First-principles data

## PbSn5Se6 [C2/m, no. 12]
GGA-PBEsol results
volume: 26.7 Å³ per atom

## TiTa2Nb2 [C2/m, no. 12]
r2SCAN+SOC results
volume: 17.8 Å³ per atom